Simulation summary

r2SCAN ΔSCF on r2SCAN+rVV10 geometries predicts that an O atom (bonded to C and Si, and to Hf of the surface) of intact adsorbed (3-aminopropyl)triethoxysilane on hydroxylated m-HfO2(-111) slab with 2.3 singly coordinated and 2.3 bridge-bonded OH groups per nm² of surface (coverage 0.76 per nm²) (remark: its lab check passed, but had no case like this; partly dissociated, with a bond stretched by over 18%; a bond of the surface opens) has an O 1s binding energy (referenced to the vacuum level of the adsorbate-free surface, calibrated to one measured line) of 536.34 eV, a XPS chemical shift of O 1s from the substrate component of 1.14 eV, an initial-state component of the O 1s binding energy shift with respect to the substrate line of 0.34 eV and a final-state (screening) contribution to the O 1s binding energy shift from the substrate line of 0.80 eV.
HSE06 ΔSCF on r2SCAN+rVV10 geometries gives a surface O atom (bonded to Si, and to Hf of the adsorbate; 0.5 Å below the adsorbate-free surface's top heavy atom; one of 3 alike) beside the adsorbed product of the step O-H* + (O)2HfCl2* → (O)3HfCl* + HCl (earlier: HfCl4 binds at O-H and loses Cl as HCl, then the grafted group loses Cl as HCl to another O-H) on amorphous SiO2 with a surface OH density of 4.1 nm⁻² (coverage 0.69 per nm²) (remark: its lab check passed, but had no case like this; one small patch, and a learned potential made the glass; the surface is metastable, as it has a lower form; the product may have lower forms) an O 1s binding energy (referenced to the vacuum level of the adsorbate-free surface, calibrated to one measured line) of 537.44 eV and a XPS chemical shift of O 1s from the substrate component of -0.73 eV.
r2SCAN ΔSCF on r2SCAN+rVV10 geometries gives a surface O atom (bonded to 2 Al; 0.9 Å below the surface's top heavy atom) of pristine surface of amorphous Al2O3 (remark: one small patch, and a learned potential made the glass) an O 1s CEBE (vs. vacuum, calibrated to one measured line) of 536.95 eV, a XPS chemical shift of O 1s from the substrate component of 0.08 eV, an initial-state component of the O 1s binding energy shift with respect to the substrate line of -0.03 eV and a final-state (screening) contribution to the O 1s binding energy shift from the substrate line of 0.11 eV.